wurtzite gallium(III) nitride [P63mc], complex formed by a Fe substitutional on Ga and an In substitutional on Ga, charge 0, spin 5/2, about Cs symmetry, nucleus: N with 2 Ga at 1.93 Å, 1 Fe at 1.95 Å and 1 In at 2.10 Å, 1.95 Å from the atom with the most spin by HSE06 → ¹⁴N Fermi contact hyperfine constant 5.80 MHz, dipolar hyperfine coupling T of ¹⁴N (A∥ = A_iso + 2T) 0.90 MHz, e²Qq/h (¹⁴N) -0.67 MHz, asymmetry parameter of the electric-field-gradient (EFG) tensor 0.04, Voronoi spin population of the atom 0.176 electrons, l = 0 projected spin population in the atom's PAW sphere 0.011 electrons
wurtzite aluminium nitride [P63mc], complex formed by a Mg substitutional on Al and an Y substitutional on Al, charge 0, spin 1/2, about Cs symmetry, nucleus: N with 3 Al at 1.84 to 1.86 Å and 1 Mg at 1.98 Å, 3.09 Å from the atom with the most spin, mean of 2 alike by DD-PBE0 on HSE06 geometries → ¹⁴N Fermi contact hyperfine constant 1.19 MHz, dipolar hyperfine coupling T of ¹⁴N (A∥ = A_iso + 2T) 1.70 MHz, e²Qq/h (¹⁴N) -0.54 MHz, Voronoi spin population of the atom 0.030 electrons